DFT results

At the r2SCAN level, Si substituting for P in Ag2HPS4 in P1 (1 in 4) shows a substitution energy of -0.51 eV.

At the r2SCAN level, Co_Al (site 3 of 3) in orthorhombic FeAl6 in #63 (1/24 substitution) shows a substitution energy of 0.40 eV.

According to HSE06, Ge_As in tetragonal Ca3AsClBr2 in #123 (1/4 substitution) (remark: doubtful: it includes the strain energy of another functional's geometry) has a substitution energy of 3.00 eV.

According to OFR2, Cu substituting for Pd in Mg2PdO4 in Cmmm (1 in 4) (remark: doubtful: it includes the strain energy of another functional's geometry) has a substitution energy of 0.78 eV.

According to SevenNet-l3i5+D3(BJ) (machine-learned potential), Cd_As in rhombohedral As2Te3 (1/14 substitution) has a substitution energy of -0.62 eV.

According to MS-B86bl, Li_Ag in rhombohedral RhAgF6 in #148 (1/4 substitution) (remark: doubtful: it includes the strain energy of another functional's geometry) has a substitution energy of -3.58 eV.

According to r2SCAN, Bi_Sc in trigonal Sc2Zr3N4 in #164 (1/8 substitution) has a substitution energy of 7.92 eV.

At the r2SCAN+rVV10 level, Se_Sb (site 1 of 2) in trigonal GeSb4Te7 (1/16 substitution) shows a substitution energy of 1.17 eV.

At the rev-vdW-DF2 level, Ge substituting for As in Ga3AlP2As2 in Amm2 (1 in 8) (remark: doubtful: it includes the strain energy of another functional's geometry) shows a substitution energy of 1.35 eV.

At the HSE06 level, Be substituting for Mg in MgMoN2 in P63/mmc (1 in 8) shows a substitution energy of 1.42 eV.

According to r2SCAN, Mg_Ti (site 1 of 6) in Magnéli phase Ti5O9 (1/10 substitution) has a substitution energy of 0.08 eV.

According to r2SCAN+D3(BJ), Sc_Zr in tetragonal Zr4AuAs in #124 (1/16 substitution) has a substitution energy of 0.03 eV.